Computed values

We ran LDA on the (10-10) surface of Ca2NH (calcium nitride hydride) (space group P-3m1) (6.0-Å-thick slab) and found that its electron affinity (EA) is 1.9 eV. We ran PBEsol on the (101) surface of Ba3Sc2O6 (space group I4/mmm) (12.1 Å film) and found that its electron affinity (EA) is 1.7 eV. When the (11-20) surface of CuInO2 (copper indium oxide) (space group R3m) (5.2-Å-thick slab) is calculated with PBE, the electron affinity (EA) is 4.5 eV. When alpha-bismuth(0001) surface (3.9-Å-thick slab) is calculated with PBEsol, the electron affinity (EA) is 4.2 eV. We ran PBEsol on Al1 As1 Ga2 Sb2(100) surface (space group Imm2) (4.3-Å-thick slab) and found that its electron affinity (EA) is 4.2 eV. When a slab cut parallel to the (10-11) plane of NaNbO3 (sodium niobate) (around 9 angstroms thick, outermost oxygen swapped out for selenium) is calculated with r2SCAN+D3(BJ)-ATM, the electron affinity (EA) is 3.7 eV. When a sheet of MoSTe (under +1% of biaxial strain in its plane) is calculated with HSE06 (remark: doubtful), the electron affinity (EA) is 3.5 eV. We ran HSE06 on As1 Cd2 Cl1(11-20) surface (space group P3m1) (8.9-Å-thick slab) and found that its electron affinity (EA) is 4.1 eV.